Computed values

We ran binary-encounter-Bethe (BEB) theory on G0W0 levels//ωB97X-D3(BJ) on gaseous B(OH)3 (name: trihydroxyborane) (remark: not checked against measurements) and found that its total electron-impact ionization cross section at 200 eV is 6.35 Å², its total electron-impact ionization cross section at 500 eV is 3.98 Å² and its total electron-impact ionization cross section at 1000 eV is 2.48 Å².